GaSb (gallium(III) antimonide), Pt substitutional on Ga (Pt_Ga) by r²SCAN+rVV10 => distance from the Pt atom to its nearest neighbour, Sb (charge 0) 2.56 Å, displacement of the Pt atom from the lattice site (charge 0) 0.10 Å, distance from the Pt atom to its nearest neighbour, Sb (charge -1) 2.55 Å, displacement of the Pt atom from the lattice site (charge -1) 0.05 Å, distance from the Pt atom to its nearest neighbour, Sb (charge -2) 2.54 Å, displacement of the Pt atom from the lattice site (charge -2) 0.04 Å